First-principles data

r2SCAN on HSE06 geometries run on α-aluminum oxide, Y_Al–C_O pair, charge 0, spin 1, about C1 symmetry, nucleus: Al with 5 O at 1.85 to 2.03 Å and 1 C at 1.93 Å, 1.93 Å from the atom with the most spin (remark: the isotropic part lacks core polarization) finished: isotropic ²⁷Al hyperfine coupling a = -30.2 MHz, axial ²⁷Al hyperfine coupling b (A∥ = a + 2b) = 1.28 MHz
HSE06 run on aluminum nitride, H_i–Ti_Al pair, charge +1, spin 1/2, about Cs symmetry, nucleus: Al with 4 N at 1.89 to 1.90 Å, 3.2 Å from the atom with the most spin, mean of 2 alike (remark: this charge is never the stable one; the isotropic part lacks core polarization) finished: isotropic ²⁷Al hyperfine coupling a = 3.54 MHz, axial ²⁷Al hyperfine coupling b (A∥ = a + 2b) = 0.66 MHz